According to N12-SX, the (001) surface of Ba2NiN2 (space group I4/mmm) (18.9 Å film) has an electron affinity (EA) of 1.10 eV. According to r²SCAN+D3(BJ)-ATM, the (110) facet of Ti₃InAl₂ (space group P4/mmm) (8.1 Å thick film) has a work function of 4.12 eV. According to LDA, Sb4Te3SeBr4 (space group P3m1) has a directional harmonic mean hole mass ⟨1/m_h*⟩⁻¹ of 0.644 m₀, a G_VRH of 16.75 GPa, a polycrystalline Young's modulus (Hill) of 42.33 GPa, a C11 of 65.47 GPa, a C12 of 19.11 GPa and a C13 of 18.27 GPa. According to PBEsol, a neutral missing Hf atom in ordered Hf₀.₅Zr₀.₂₅Ti₀.₂₅O₂ (space group C2/m) (cell size N_atoms = 36) has a largest local magnetic moment (spin contribution) of 0.512 μB. According to rVV10, the (100) facet of Hf₂WSi₂ (space group P4/mbm) (16.5 Å thick film) has a density of states N(E) averaged over approximately E_F ± 0.2 eV of 0.583 states/eV per atom. According to r²SCAN+rVV10, Zr₄NiBi₂ (space group I4/mcm) (remark: doubtful: it includes the strain energy of another functional's geometry) has a formation energy from the elements of -0.45 eV atom⁻¹. According to HSE06, the (10-10) surface of Sc6Sn2Si (space group P-62m) (6.6 Å film) has a work function of 3.61 eV. At the PBEsol level, the (110) surface of Fe3Pt2Ni5 (space group P4/mmm) (3.7 Å film) shows a net spin moment of 1.34 Bohr magnetons per atom. At the r2SCAN level, the (100) facet of Pd₃S (space group Cmcm) (7.3 Å thick film) shows a calculated VBM–CBM gap of 0.00 eV. At the r²SCAN+rVV10 level, H substituting for O (site 1 of 2) in paramontroseite VO2 (space group Pnma) (1 in 16) shows an energy of substitution of 3.83 eV. According to r²SCAN+rVV10, MnRu₅Ga₄ (space group P4/mmm) (remark: doubtful: it includes the strain energy of another functional's geometry) has a formation energy from the elements of -0.32 eV atom⁻¹. According to AM05, a Co atom occupying a Ge lattice site in rhombohedral germanium monotelluride (1-in-16 replacement) (remark: doubtful: it includes the strain energy of another functional's geometry) has an energy of substitution of 1.92 eV. At the HISS level, the (010) facet of ordered PbS₀.₂Se₀.₆Te₀.₂ (space group Cm) (8.7 Å thick film) shows a calculated VBM–CBM gap of 1.88 eV. At the HSEsol level, the (100) facet of ZnSeF (space group C2) (17.0 Å thick film) shows an IP of 6.33 eV. At the r2SCAN level, a neutral missing Ga atom in CaIrGaAl (space group R3m) (cell size N_atoms = 52) shows a density of states N(E) averaged over approximately E_F ± 0.4 eV of 0.399 states/eV per atom. According to MACE-MPA-0 (machine-learned potential), a neutral Bi-on-U antisite defect in UBiTe (space group P4/nmm) (24-atom supercell, elemental reference states) has a ΔE_f of 1.51 eV. According to BEEF-vdW, HfTi₄MoN₆ (space group C2/m) has a density of states N(E) averaged over approximately E_F ± 0.4 eV of 0.424 states/eV per atom. At the PBEsol level, the (11-20) surface of KNaHg2Br6 (space group R-3) (3.6 Å film) shows an electron affinity (EA) of 3.60 eV. According to PBEsol, the (010) facet of Ba₂ZnSn (space group P2₁/m) (12.0 Å thick film) has a surface formation energy of 0.59 J/m2. At the TM level, a Ga atom occupying an Al lattice site in ScNiAl (space group P31m) (1-in-9 replacement) (remark: doubtful: the cell's symmetry or starting geometry may have kept it from a lower structure) shows a density of states N(E) averaged over approximately E_F ± 0.4 eV of 0.701 states/eV per atom. According to PBEsol, Zn substituting for Na (site 2 of 2) in KNa2BiBr6 (space group R3) (1 in 6) has an energy of substitution of 3.22 eV. According to HSE06, Cu substituting for Ta (site 1 of 2) in 6R-TaS2 (space group R3m) (1 in 8) (remark: doubtful: it includes the strain energy of another functional's geometry) has an energy of substitution of 3.70 eV. According to MACE-MPA-0 (machine-learned potential), a Be atom occupying an Au lattice site in Au₃Cu (space group Pm3̄m) (1-in-24 replacement) has an energy of substitution of 0.23 eV. At the r2SCAN level, ScMo₂Al₂In₂ (space group Imm2) shows a calculated VBM–CBM gap of 0.00 eV. At the MACE-MPA-0 (machine-learned potential) level, Au2Bi3 (space group P63/mmc) (remark: without LO-TO splitting) shows a highest phonon wavenumber at q = 0 (without LO–TO splitting) of 99 cm⁻¹. According to PBEsol, a (112̄0)-oriented slab of CoCuSn₄ (film thickness ~9 Å, {110}-oriented with respect to the parent cubic axes, Ag in place of the outermost Sn) has an average nearest-neighbor distance ⟨d_NN⟩ of 2.581 Å, an out-of-plane distance between the outermost atoms of 6.393 Å and a substituent–host nearest-neighbor distance in the film of 2.587 Å. At the rev-vdW-DF2 level, Ta2ZnBrCl5 (space group Cm) shows a volume of 21.2 Å³/atom. At the r2SCAN level, a Pd atom occupying a vanadium lattice site in zircon-type lanthanum vanadate (1-in-6 replacement) shows a total spin moment per cell of 1 μB and a largest local magnetic moment (spin contribution) of 0.343 μB. According to GAM, a neutral missing Br atom (next to 1 Ca and 2 Pb) in a sheet of Ca₂PbBr₆ (cell size N_atoms = 27) (remark: doubtful) has an IP of 4.74 eV. According to LDA, FeGaGe (space group Fddd) has a density of states N(E) averaged over approximately E_F ± 0.4 eV of 0.515 states/eV per atom, a spin polarisation near the Fermi level of -21.33 % and a largest local magnetic moment (spin contribution) of 1.403 μB. According to PBEsol, a neutral Se vacancy in Zn6S3Se2Te (space group C222) (24-atom cell, from the pure elements) has a ΔE_f of 3.50 eV. At the HSE06 level, NaLuS2 (space group I41/amd) shows a calculated VBM–CBM gap of 3.18 eV.